- GaSb (F-43m, cubic), primary knock-on gallium atom, bonded to 4 Sb, 144-atom cell at 0 K, kicked about 3° off [-1-1-1], 68° from pointing at a bonded neighbour, on a line that passes 2.3 Å from the Sb atom 4.5 Å ahead, one trajectory after a recoil of 6.31 eV: r2SCAN molecular dynamics PKA displacement at t = 650.3 fs 5.35 Å
- GaP (F-43m, cubic), primary knock-on phosphorus atom, bonded to 4 Ga, 144-atom cell at 0 K, kicked along [0.75 0.4 1], 54° from pointing at a bonded neighbour, on a line that passes 1.3 Å from the P atom 3.6 Å ahead, one trajectory after a recoil of 14.3 eV: r2SCAN molecular dynamics PKA displacement at t = 434.44 fs 2.34 Å, PKA displacement at t = 653.79 fs 1.22 Å
- AlAs (F-43m), recoiling As atom, bonded to 4 Al, 144-atom cell at 0 K, kicked along [-0.08 -1 -0.75], 33° from pointing at a bonded neighbour, on a line that passes 0.6 Å from the As atom 4.0 Å ahead, one trajectory after a recoil of 46.9 eV: r2SCAN molecular dynamics PKA displacement at t = 6.19 fs 0.67 Å, PKA displacement at t = 8.32 fs 0.90 Å, PKA displacement at t = 12.82 fs 1.34 Å, PKA displacement at t = 17.67 fs 1.78 Å, PKA displacement at t = 26.88 fs 2.54 Å, PKA displacement at t = 40.86 fs 3.18 Å